Simulation summary

An O atom (neighbours In at 2.11 Å (which has 6 O), In at 2.16 Å (5 O), In at 2.17 Å (6 O), In at 2.37 Å (6 O)) in low-density a-InGaZnO₄ (ρ = 5.24 g/cm³) (pristine, quenched model 8, 1 eV broadening, energies calibrated against the measured ZnO peak) was studied in LAK with a full core hole on r²SCAN geometries (remark: not checked against measurements; a learned potential made the glass), where its O K-edge XANES peak height (absolute cross section, peak 1 of 3) equals 1.33 Mb, its σ_peak (O K-edge, 2nd of 3 peaks) equals 1.00 Mb and its photoabsorption cross-section σ at the 3rd of 3 O K-edge peaks equals 0.38 Mb.
Within r2SCAN, an O atom (bonded to 4 In; 2.86 Å from the defect) at interstitial H (charge -1; as H on metal; nearest metals In at 1.7 Å, In at 2.2 Å, In at 2.6 Å, In at 2.8 Å and In at 2.9 Å) in amorphous In2O3 (remark: not checked against measurements; a learned potential made the glass; usually not the lowest form at this charge; without the cell's charged background, about 0.2 eV higher per unit of positive charge; with the core hole its sign may differ) is found to have an initial-state contribution to the O 1s binding energy shift from the average over O atoms in the defect-free film of -0.15 eV and a defect-induced initial-state shift in the O 1s binding energy of the same atom of 0.07 eV.
Ir(Al) in sapphire (alumina) (charge +1, spin 1/2, about C3 symmetry, nucleus: Al with 6 O at 1.83 to 2.01 Å, 2.85 Å from the atom with the most spin, mean of 3 alike) was studied in r²SCAN on HSE06 geometries, where its ²⁷Al quadrupolar coupling constant equals -2.56 MHz and its Voronoi atomic spin population ρ equals 0.001 electrons.
Within PBEsol on HSE06 geometries, Ca on Hf's site next to interstitial Li in monoclinic HfO2 (P21/c) (charge 0, spin 1/2, about C1 symmetry, nucleus: Hf with 7 O at 2.05 to 2.24 Å, 2.12 Å from the atom with the most spin) (remark: this charge is never the stable one) is found to have a Voronoi atomic spin population ρ of -0.004 electrons.
Within RPBE on r²SCAN geometries, Y on Ru's site in amorphous Ru70Ta30 (mean over sites) (remark: not checked against measurements; a learned potential made the glass) is found to have a substitution energy with bulk Y and bulk Ru as reference states of 0.81 eV.
A Zn atom (bonded to 4 O; 3.07 Å from the defect) at interstitial H (charge +1; as a hydroxyl; nearest metals Zn at 2.3 Å, Zn at 2.4 Å, Ga at 2.8 Å, Zn at 3.1 Å and Ga at 3.2 Å) in amorphous In-Ga-Zn oxide (In:Ga:Zn = 1:1:2) was studied in r2SCAN (remark: not checked against measurements; a learned potential made the glass; without the cell's charged background, about 0.2 eV higher per unit of positive charge; with the core hole its sign may differ), where its initial-state contribution to the Zn 1s binding energy shift from the average over Zn atoms in the defect-free film equals 0.40 eV and its defect-induced initial-state shift in the Zn 1s binding energy of the same atom equals 0.11 eV.
Within r2SCAN, Ta on Si's site at the C core of the Lomer edge dislocation in silicon carbide (F-43m) (Burgers vector 1/2⟨110⟩, line along ⟨110⟩, glide plane (001), core structure: 5/7 ring, one defect per 12.3 Å of line) (remark: this method missed its lab check in Si; the crystal between the cell's cores is strongly sheared) is found to have an Eb to the dislocation (q = +1, Eb > 0 attractive) of 1.33 eV.
One CH4 molecule in a-GeSe₂ (closest guest–host pair H···Se at 2.51 Å, in one cell's bottleneck centred 2.5 Å from the nearest atom of the glass without the guest) was studied in r²SCAN on r²SCAN+rVV10 geometries (remark: not checked against measurements; a learned potential made the glass), where its activation energy of permeability (peak of the lowest-barrier path across the glass, gas-phase reference) equals 1.14 eV and its Ea for diffusion (highest transition state on the easiest route through the glass vs. the most stable site) equals 1.18 eV.